NiCd4 (I4/mmm) was studied in DFT-PBEsol (remark: without LO-TO splitting), where its highest optical phonon frequency at Γ equals 201 cm⁻¹.
InSbI6 (R3) was studied in PET-MAD-S 1.6+D3(BJ) (machine-learned potential) (remark: without LO-TO splitting), where its highest optical phonon frequency at Γ equals 171 cm⁻¹.